Calculated properties

Calculations on the carbon–oxygen complex (C(N)–O(N)) in wurtzite AlN (charge -1, spin 1/2, about Cs symmetry) with r2SCAN on HSE06 geometries (remark: this charge is never the stable one) yield a net spin on all the Al atoms of 0.59 electrons, a net spin on all the C atoms of 0.00 electrons, a net spin on all the N atoms of 0.30 electrons and a net spin on all the O atoms of 0.10 electrons.